crystal & space group & system & theory & remark & result & expt. \\
\hline
monoclinic Li₆C₃Cl₂ & P2₁/c, monoclinic & temperature: 300 & r²SCAN & - & lattice thermal conductivity along the most conductive direction at 300 K (BTE, r2SCAN) 2.42 W m⁻¹ K⁻¹; directionally averaged lattice thermal conductivity κ_l at 300 K for a monoisotopic composition (Peierls–Boltzmann equation, r2SCAN) 2.24 W m⁻¹ K⁻¹; four-phonon contribution to the total scattering rate of heat-carrying phonons at 300 K (BTE, r2SCAN) 13.4 %; cutoff MFP giving half of the total lattice thermal conductivity at 300 K by the BTE with the r2SCAN meta-GGA 13.6 nm; BTE-calculated LTC along the a axis at 300 K using r2SCAN 2.18 W m⁻¹ K⁻¹; phonon thermal conductivity along b at 300 K from r²SCAN Boltzmann transport calculations 2.42 W m⁻¹ K⁻¹ & - \\
tetragonal SnGa₂ZnN₄ & I4̄2m, tetragonal & temperature: 300 & r²SCAN & - & lattice thermal conductivity along the most conductive direction at 300 K (BTE, r2SCAN) 76.56 W m⁻¹ K⁻¹; directionally averaged lattice thermal conductivity κ_l at 300 K for a monoisotopic composition (Peierls–Boltzmann equation, r2SCAN) 87.65 W m⁻¹ K⁻¹; four-phonon contribution to the total scattering rate of heat-carrying phonons at 300 K (BTE, r2SCAN) 4.5 %; cutoff MFP giving half of the total lattice thermal conductivity at 300 K by the BTE with the r2SCAN meta-GGA 267.9 nm; BTE-calculated LTC along the a axis at 300 K using r2SCAN 76.56 W m⁻¹ K⁻¹; phonon thermal conductivity along b at 300 K from r²SCAN Boltzmann transport calculations 76.56 W m⁻¹ K⁻¹ & - \\
trigonal ZnCuYAs₂ & P3m1, trigonal & temperature: 300 & r²SCAN & - & lattice thermal conductivity along the most conductive direction at 300 K (BTE, r2SCAN) 4.18 W m⁻¹ K⁻¹; directionally averaged lattice thermal conductivity κ_l at 300 K for a monoisotopic composition (Peierls–Boltzmann equation, r2SCAN) 3.32 W m⁻¹ K⁻¹; four-phonon contribution to the total scattering rate of heat-carrying phonons at 300 K (BTE, r2SCAN) 19.2 %; cutoff MFP giving half of the total lattice thermal conductivity at 300 K by the BTE with the r2SCAN meta-GGA 32.7 nm; BTE-calculated LTC along the a axis at 300 K using r2SCAN 4.18 W m⁻¹ K⁻¹; phonon thermal conductivity along b at 300 K from r²SCAN Boltzmann transport calculations 4.18 W m⁻¹ K⁻¹ & - \\
Sr2PrY2As4Br & R-3m & temperature: 300 & r2SCAN+rVV10 & - & lattice thermal conductivity along the most conductive direction at 300 K (BTE, r2SCAN) 5.74 W m⁻¹ K⁻¹; directionally averaged lattice thermal conductivity κ_l at 300 K for a monoisotopic composition (Peierls–Boltzmann equation, r2SCAN) 4.69 W m⁻¹ K⁻¹; four-phonon contribution to the total scattering rate of heat-carrying phonons at 300 K (BTE, r2SCAN) 15.2 %; cutoff MFP giving half of the total lattice thermal conductivity at 300 K by the BTE with the r2SCAN meta-GGA 20.0 nm; BTE-calculated LTC along the a axis at 300 K using r2SCAN 5.74 W m⁻¹ K⁻¹; phonon thermal conductivity along b at 300 K from r²SCAN Boltzmann transport calculations 5.74 W m⁻¹ K⁻¹ & - \\
Al7Te10 & R32 & - & r2SCAN+rVV10 & - & lattice thermal conductivity along the most conductive direction at 300 K (BTE, r2SCAN) 1.86 W m⁻¹ K⁻¹ & - \\
MgGa2GeN4 & Pmn21 & temperature: 300 & r²SCAN & - & lattice thermal conductivity along the most conductive direction at 300 K (BTE, r2SCAN) 96.45 W m⁻¹ K⁻¹; directionally averaged lattice thermal conductivity κ_l at 300 K for a monoisotopic composition (Peierls–Boltzmann equation, r2SCAN) 99.58 W m⁻¹ K⁻¹; four-phonon contribution to the total scattering rate of heat-carrying phonons at 300 K (BTE, r2SCAN) 2.7 %; cutoff MFP giving half of the total lattice thermal conductivity at 300 K by the BTE with the r2SCAN meta-GGA 450.2 nm; BTE-calculated LTC along the a axis at 300 K using r2SCAN 91.84 W m⁻¹ K⁻¹; phonon thermal conductivity along b at 300 K from r²SCAN Boltzmann transport calculations 89.20 W m⁻¹ K⁻¹ & - \\
hexagonal ZrI₂ (zirconium diiodide) & P6₃/mmc, hexagonal & temperature: 300 & r2SCAN+rVV10 & - & lattice thermal conductivity along the most conductive direction at 300 K (BTE, r2SCAN) 13.90 W m⁻¹ K⁻¹; directionally averaged lattice thermal conductivity κ_l at 300 K for a monoisotopic composition (Peierls–Boltzmann equation, r2SCAN) 9.81 W m⁻¹ K⁻¹; four-phonon contribution to the total scattering rate of heat-carrying phonons at 300 K (BTE, r2SCAN) 5.4 %; cutoff MFP giving half of the total lattice thermal conductivity at 300 K by the BTE with the r2SCAN meta-GGA 68.6 nm; BTE-calculated LTC along the a axis at 300 K using r2SCAN 13.90 W m⁻¹ K⁻¹; phonon thermal conductivity along b at 300 K from r²SCAN Boltzmann transport calculations 13.90 W m⁻¹ K⁻¹ & - \\
trigonal ZnGeTeO₆ & P321, trigonal & - & r²SCAN & - & lattice thermal conductivity along the most conductive direction at 300 K (BTE, r2SCAN) 7.72 W m⁻¹ K⁻¹ & - \\
tetragonal CdSbP & P4₁22, tetragonal & temperature: 300 & r²SCAN & - & lattice thermal conductivity along the most conductive direction at 300 K (BTE, r2SCAN) 3.30 W m⁻¹ K⁻¹; directionally averaged lattice thermal conductivity κ_l at 300 K for a monoisotopic composition (Peierls–Boltzmann equation, r2SCAN) 2.26 W m⁻¹ K⁻¹; four-phonon contribution to the total scattering rate of heat-carrying phonons at 300 K (BTE, r2SCAN) 11.7 %; cutoff MFP giving half of the total lattice thermal conductivity at 300 K by the BTE with the r2SCAN meta-GGA 92.0 nm; BTE-calculated LTC along the a axis at 300 K using r2SCAN 1.72 W m⁻¹ K⁻¹; phonon thermal conductivity along b at 300 K from r²SCAN Boltzmann transport calculations 1.72 W m⁻¹ K⁻¹ & - \\
orthorhombic Lu₂SeS₂ & Immm, orthorhombic & temperature: 300 & r2SCAN+rVV10 & - & lattice thermal conductivity along the most conductive direction at 300 K (BTE, r2SCAN) 8.60 W m⁻¹ K⁻¹; directionally averaged lattice thermal conductivity κ_l at 300 K for a monoisotopic composition (Peierls–Boltzmann equation, r2SCAN) 7.13 W m⁻¹ K⁻¹; Γ_4ph/Γ_total of heat-carrying phonons (r2SCAN+vdW, 300 K) 13 %; cutoff MFP giving half of the total lattice thermal conductivity at 300 K by the BTE with the r2SCAN meta-GGA 85.5 nm; BTE-calculated LTC along the a axis at 300 K using r2SCAN 8.60 W m⁻¹ K⁻¹; phonon thermal conductivity along b at 300 K from r²SCAN Boltzmann transport calculations 7.83 W m⁻¹ K⁻¹ & - \\
tetragonal SnMg₂As₂Se & I4̄m2, tetragonal & temperature: 300 & r²SCAN & - & lattice thermal conductivity along the most conductive direction at 300 K (BTE, r2SCAN) 17.25 W m⁻¹ K⁻¹; directionally averaged lattice thermal conductivity κ_l at 300 K for a monoisotopic composition (Peierls–Boltzmann equation, r2SCAN) 15.15 W m⁻¹ K⁻¹; four-phonon contribution to the total scattering rate of heat-carrying phonons at 300 K (BTE, r2SCAN) 11.9 %; cutoff MFP giving half of the total lattice thermal conductivity at 300 K by the BTE with the r2SCAN meta-GGA 113.2 nm; BTE-calculated LTC along the a axis at 300 K using r2SCAN 17.25 W m⁻¹ K⁻¹; phonon thermal conductivity along b at 300 K from r²SCAN Boltzmann transport calculations 17.25 W m⁻¹ K⁻¹ & - \\
tetragonal NbBO₄ & I4₁/amd, tetragonal & temperature: 300 & r²SCAN & - & lattice thermal conductivity along the most conductive direction at 300 K (BTE, r2SCAN) 46.14 W m⁻¹ K⁻¹; directionally averaged lattice thermal conductivity κ_l at 300 K for a monoisotopic composition (Peierls–Boltzmann equation, r2SCAN) 38.59 W m⁻¹ K⁻¹; four-phonon contribution to the total scattering rate of heat-carrying phonons at 300 K (BTE, r2SCAN) 2.4 %; cutoff MFP giving half of the total lattice thermal conductivity at 300 K by the BTE with the r2SCAN meta-GGA 108.9 nm; BTE-calculated LTC along the a axis at 300 K using r2SCAN 34.55 W m⁻¹ K⁻¹; phonon thermal conductivity along b at 300 K from r²SCAN Boltzmann transport calculations 34.55 W m⁻¹ K⁻¹ & - \\
trigonal SnCu₂RaTe₄ & P3₁21, trigonal & temperature: 300 & r2SCAN+rVV10 & - & lattice thermal conductivity along the most conductive direction at 300 K (BTE, r2SCAN) 0.82 W m⁻¹ K⁻¹; directionally averaged lattice thermal conductivity κ_l at 300 K for a monoisotopic composition (Peierls–Boltzmann equation, r2SCAN) 0.77 W m⁻¹ K⁻¹; four-phonon contribution to the total scattering rate of heat-carrying phonons at 300 K (BTE, r2SCAN) 10.5 %; cutoff MFP giving half of the total lattice thermal conductivity at 300 K by the BTE with the r2SCAN meta-GGA 38.4 nm; BTE-calculated LTC along the a axis at 300 K using r2SCAN 0.75 W m⁻¹ K⁻¹; phonon thermal conductivity along b at 300 K from r²SCAN Boltzmann transport calculations 0.75 W m⁻¹ K⁻¹ & - \\
tetragonal MgSr₃BaRbSbTe₄ & P4/nmm, tetragonal & temperature: 300 & r²SCAN & - & lattice thermal conductivity along the most conductive direction at 300 K (BTE, r2SCAN) 4.02 W m⁻¹ K⁻¹; directionally averaged lattice thermal conductivity κ_l at 300 K for a monoisotopic composition (Peierls–Boltzmann equation, r2SCAN) 3.11 W m⁻¹ K⁻¹; four-phonon contribution to the total scattering rate of heat-carrying phonons at 300 K (BTE, r2SCAN) 13.3 %; cutoff MFP giving half of the total lattice thermal conductivity at 300 K by the BTE with the r2SCAN meta-GGA 23.1 nm; BTE-calculated LTC along the a axis at 300 K using r2SCAN 4.02 W m⁻¹ K⁻¹; phonon thermal conductivity along b at 300 K from r²SCAN Boltzmann transport calculations 4.02 W m⁻¹ K⁻¹ & - \\
cubic RaPo & Fm3̄m, cubic & temperature: 300 & r2SCAN+rVV10 & - & lattice thermal conductivity along the most conductive direction at 300 K (BTE, r2SCAN) 5.97 W m⁻¹ K⁻¹; directionally averaged lattice thermal conductivity κ_l at 300 K for a monoisotopic composition (Peierls–Boltzmann equation, r2SCAN) 5.97 W m⁻¹ K⁻¹; four-phonon contribution to the total scattering rate of heat-carrying phonons at 300 K (BTE, r2SCAN) 21.0 %; cutoff MFP giving half of the total lattice thermal conductivity at 300 K by the BTE with the r2SCAN meta-GGA 33.8 nm; BTE-calculated LTC along the a axis at 300 K using r2SCAN 5.97 W m⁻¹ K⁻¹; phonon thermal conductivity along b at 300 K from r²SCAN Boltzmann transport calculations 5.97 W m⁻¹ K⁻¹ & - \\
hexagonal SnAl₃KP₄ & P6₃mc, hexagonal & temperature: 300 & r2SCAN+rVV10 & - & lattice thermal conductivity along the most conductive direction at 300 K (BTE, r2SCAN) 16.02 W m⁻¹ K⁻¹; directionally averaged lattice thermal conductivity κ_l at 300 K for a monoisotopic composition (Peierls–Boltzmann equation, r2SCAN) 11.75 W m⁻¹ K⁻¹; four-phonon contribution to the total scattering rate of heat-carrying phonons at 300 K (BTE, r2SCAN) 10.9 %; cutoff MFP giving half of the total lattice thermal conductivity at 300 K by the BTE with the r2SCAN meta-GGA 31.8 nm; BTE-calculated LTC along the a axis at 300 K using r2SCAN 16.02 W m⁻¹ K⁻¹; phonon thermal conductivity along b at 300 K from r²SCAN Boltzmann transport calculations 16.02 W m⁻¹ K⁻¹ & - \\
cubic Sn₁₁As₄ & F4̄3m, cubic & temperature: 300 & r2SCAN+rVV10 & without scattering by electrons & lattice thermal conductivity along the most conductive direction at 300 K (BTE, r2SCAN) 7.93 W m⁻¹ K⁻¹; directionally averaged lattice thermal conductivity κ_l at 300 K for a monoisotopic composition (Peierls–Boltzmann equation, r2SCAN) 8.13 W m⁻¹ K⁻¹; BTE-calculated LTC along the a axis at 300 K using r2SCAN 7.93 W m⁻¹ K⁻¹; phonon thermal conductivity along b at 300 K from r²SCAN Boltzmann transport calculations 7.93 W m⁻¹ K⁻¹; κ_ph ∥ c (300 K, BTE, r2SCAN) 7.93 W m⁻¹ K⁻¹ & - \\
triclinic ordered AgIn₀.₅Ga₀.₅TeSe & P1, triclinic & - & r²SCAN & - & lattice thermal conductivity along the most conductive direction at 300 K (BTE, r2SCAN) 1.10 W m⁻¹ K⁻¹ & - \\
trigonal ordered HgW₁.₅Mo₀.₅Se₃S & P3̄m1, trigonal & temperature: 300 & r2SCAN+rVV10 & - & lattice thermal conductivity along the most conductive direction at 300 K (BTE, r2SCAN) 11.36 W m⁻¹ K⁻¹; directionally averaged lattice thermal conductivity κ_l at 300 K for a monoisotopic composition (Peierls–Boltzmann equation, r2SCAN) 8.13 W m⁻¹ K⁻¹; four-phonon contribution to the total scattering rate of heat-carrying phonons at 300 K (BTE, r2SCAN) 13.0 %; cutoff MFP giving half of the total lattice thermal conductivity at 300 K by the BTE with the r2SCAN meta-GGA 51.7 nm & - \\
Pt3IrS8 & P2/m & temperature: 300 & r²SCAN & - & lattice thermal conductivity along the most conductive direction at 300 K (BTE, r2SCAN) 68.33 W m⁻¹ K⁻¹; directionally averaged lattice thermal conductivity κ_l at 300 K for a monoisotopic composition (Peierls–Boltzmann equation, r2SCAN) 33.59 W m⁻¹ K⁻¹; four-phonon contribution to the total scattering rate of heat-carrying phonons at 300 K (BTE, r2SCAN) 5.7 %; cutoff MFP giving half of the total lattice thermal conductivity at 300 K by the BTE with the r2SCAN meta-GGA 140.1 nm; BTE-calculated LTC along the a axis at 300 K using r2SCAN 23.76 W m⁻¹ K⁻¹; phonon thermal conductivity along b at 300 K from r²SCAN Boltzmann transport calculations 68.33 W m⁻¹ K⁻¹ & - \\
triclinic Mg₈AgLu₂LiS₁₂ & P1, triclinic & - & r²SCAN & - & lattice thermal conductivity along the most conductive direction at 300 K (BTE, r2SCAN) 1.45 W m⁻¹ K⁻¹ & - \\
orthorhombic MnGe₃O₈ & Immm, orthorhombic & temperature: 300 & r²SCAN & without scattering by spins & lattice thermal conductivity along the most conductive direction at 300 K (BTE, r2SCAN) 50.75 W m⁻¹ K⁻¹; directionally averaged lattice thermal conductivity κ_l at 300 K for a monoisotopic composition (Peierls–Boltzmann equation, r2SCAN) 40.90 W m⁻¹ K⁻¹; BTE-calculated LTC along the a axis at 300 K using r2SCAN 50.75 W m⁻¹ K⁻¹; phonon thermal conductivity along b at 300 K from r²SCAN Boltzmann transport calculations 32.14 W m⁻¹ K⁻¹; κ_ph ∥ c (300 K, BTE, r2SCAN) 34.90 W m⁻¹ K⁻¹ & - \\
zinc-blende gallium nitride & - & temperature: 300 & r²SCAN & - & lattice thermal conductivity along the most conductive direction at 300 K (BTE, r2SCAN) 224.11 W m⁻¹ K⁻¹; directionally averaged lattice thermal conductivity κ_l at 300 K for a monoisotopic composition (Peierls–Boltzmann equation, r2SCAN) 322.78 W m⁻¹ K⁻¹; four-phonon contribution to the total scattering rate of heat-carrying phonons at 300 K (BTE, r2SCAN) 5.8 %; cutoff MFP giving half of the total lattice thermal conductivity at 300 K by the BTE with the r2SCAN meta-GGA 291.8 nm; BTE-calculated LTC along the a axis at 300 K using r2SCAN 224.11 W m⁻¹ K⁻¹; phonon thermal conductivity along b at 300 K from r²SCAN Boltzmann transport calculations 224.11 W m⁻¹ K⁻¹ & GaN (P63mc): thermal conductivity 2 W/(cm K) (single crystal, 1e+18 carriers per cm³, in the basal plane, 298 K, n-type, laser flash) \\
rhombohedral AgYO₂ & R3̄m, rhombohedral & temperature: 300 & r²SCAN & - & lattice thermal conductivity along the most conductive direction at 300 K (BTE, r2SCAN) 19.76 W m⁻¹ K⁻¹; directionally averaged lattice thermal conductivity κ_l at 300 K for a monoisotopic composition (Peierls–Boltzmann equation, r2SCAN) 15.80 W m⁻¹ K⁻¹; four-phonon contribution to the total scattering rate of heat-carrying phonons at 300 K (BTE, r2SCAN) 24.5 %; cutoff MFP giving half of the total lattice thermal conductivity at 300 K by the BTE with the r2SCAN meta-GGA 49.7 nm; BTE-calculated LTC along the a axis at 300 K using r2SCAN 13.68 W m⁻¹ K⁻¹; phonon thermal conductivity along b at 300 K from r²SCAN Boltzmann transport calculations 13.68 W m⁻¹ K⁻¹ & - \\
tetragonal ordered MgTe₀.₈S₀.₂ & I4̄m2, tetragonal & - & r2SCAN+rVV10 & - & lattice thermal conductivity along the most conductive direction at 300 K (BTE, r2SCAN) 8.63 W m⁻¹ K⁻¹; increase in lattice thermal conductivity on isotopic purification at 300 K (dispersion-corrected r2SCAN) 3.8 % & - \\
γ-magnesium orthogermanate & - & temperature: 300 & r²SCAN & - & lattice thermal conductivity along the most conductive direction at 300 K (BTE, r2SCAN) 34.37 W m⁻¹ K⁻¹; directionally averaged lattice thermal conductivity κ_l at 300 K for a monoisotopic composition (Peierls–Boltzmann equation, r2SCAN) 35.88 W m⁻¹ K⁻¹; four-phonon contribution to the total scattering rate of heat-carrying phonons at 300 K (BTE, r2SCAN) 2.5 %; cutoff MFP giving half of the total lattice thermal conductivity at 300 K by the BTE with the r2SCAN meta-GGA 118.5 nm; BTE-calculated LTC along the a axis at 300 K using r2SCAN 34.37 W m⁻¹ K⁻¹; phonon thermal conductivity along b at 300 K from r²SCAN Boltzmann transport calculations 34.37 W m⁻¹ K⁻¹ & - \\
CdAl2SiP4 & I-42m & temperature: 300 & r²SCAN & - & lattice thermal conductivity along the most conductive direction at 300 K (BTE, r2SCAN) 23.11 W m⁻¹ K⁻¹; directionally averaged lattice thermal conductivity κ_l at 300 K for a monoisotopic composition (Peierls–Boltzmann equation, r2SCAN) 23.10 W m⁻¹ K⁻¹; four-phonon contribution to the total scattering rate of heat-carrying phonons at 300 K (BTE, r2SCAN) 7.5 %; cutoff MFP giving half of the total lattice thermal conductivity at 300 K by the BTE with the r2SCAN meta-GGA 375.1 nm; BTE-calculated LTC along the a axis at 300 K using r2SCAN 23.11 W m⁻¹ K⁻¹; phonon thermal conductivity along b at 300 K from r²SCAN Boltzmann transport calculations 23.11 W m⁻¹ K⁻¹ & - \\
delafossite copper aluminum oxide & R3̄m, rhombohedral & temperature: 300 & r²SCAN & - & lattice thermal conductivity along the most conductive direction at 300 K (BTE, r2SCAN) 74.93 W m⁻¹ K⁻¹; directionally averaged lattice thermal conductivity κ_l at 300 K for a monoisotopic composition (Peierls–Boltzmann equation, r2SCAN) 63.36 W m⁻¹ K⁻¹; four-phonon contribution to the total scattering rate of heat-carrying phonons at 300 K (BTE, r2SCAN) 8.9 %; cutoff MFP giving half of the total lattice thermal conductivity at 300 K by the BTE with the r2SCAN meta-GGA 83.5 nm; κ_ph ∥ c (300 K, BTE, r2SCAN) 74.93 W m⁻¹ K⁻¹ & thermal conductivity 3.5 W/(m K) (delafossite, 298 K) \\
Cu2Mg2Hg3CdGa2Te10 & C2 & - & r2SCAN+rVV10 & - & lattice thermal conductivity along the most conductive direction at 300 K (BTE, r2SCAN) 1.25 W m⁻¹ K⁻¹ & - \\
CuPt-ordered GaAlAs2 & R3m & temperature: 300 & r²SCAN & - & lattice thermal conductivity along the most conductive direction at 300 K (BTE, r2SCAN) 45.19 W m⁻¹ K⁻¹; directionally averaged lattice thermal conductivity κ_l at 300 K for a monoisotopic composition (Peierls–Boltzmann equation, r2SCAN) 43.68 W m⁻¹ K⁻¹; four-phonon contribution to the total scattering rate of heat-carrying phonons at 300 K (BTE, r2SCAN) 10.1 %; cutoff MFP giving half of the total lattice thermal conductivity at 300 K by the BTE with the r2SCAN meta-GGA 183.4 nm; BTE-calculated LTC along the a axis at 300 K using r2SCAN 45.19 W m⁻¹ K⁻¹; phonon thermal conductivity along b at 300 K from r²SCAN Boltzmann transport calculations 45.19 W m⁻¹ K⁻¹ & Al0.5Ga0.5As (alloy, F-43m): thermal conductivity 11 W/(m K) (alloy) \\
tetragonal BiInNi₂Zr₂ & I4̄2d, tetragonal & temperature: 300 & r2SCAN+rVV10 & - & lattice thermal conductivity along the most conductive direction at 300 K (BTE, r2SCAN) 11.20 W m⁻¹ K⁻¹; directionally averaged lattice thermal conductivity κ_l at 300 K for a monoisotopic composition (Peierls–Boltzmann equation, r2SCAN) 10.72 W m⁻¹ K⁻¹; four-phonon contribution to the total scattering rate of heat-carrying phonons at 300 K (BTE, r2SCAN) 3.0 %; cutoff MFP giving half of the total lattice thermal conductivity at 300 K by the BTE with the r2SCAN meta-GGA 71.4 nm; BTE-calculated LTC along the a axis at 300 K using r2SCAN 11.20 W m⁻¹ K⁻¹; phonon thermal conductivity along b at 300 K from r²SCAN Boltzmann transport calculations 11.20 W m⁻¹ K⁻¹ & - \\
Se11S & P2 & temperature: 300 & r2SCAN+rVV10 & - & lattice thermal conductivity along the most conductive direction at 300 K (BTE, r2SCAN) 3.16 W m⁻¹ K⁻¹; directionally averaged lattice thermal conductivity κ_l at 300 K for a monoisotopic composition (Peierls–Boltzmann equation, r2SCAN) 1.52 W m⁻¹ K⁻¹; four-phonon contribution to the total scattering rate of heat-carrying phonons at 300 K (BTE, r2SCAN) 12.0 %; cutoff MFP giving half of the total lattice thermal conductivity at 300 K by the BTE with the r2SCAN meta-GGA 9.6 nm; BTE-calculated LTC along the a axis at 300 K using r2SCAN 0.70 W m⁻¹ K⁻¹; phonon thermal conductivity along b at 300 K from r²SCAN Boltzmann transport calculations 0.64 W m⁻¹ K⁻¹ & - \\